crystal  symmetry  functional  mean atomic volume [Å³/atom]
rhombohedral BaRu3O12 (barium ruthenium oxide)  R3c  r2SCAN  22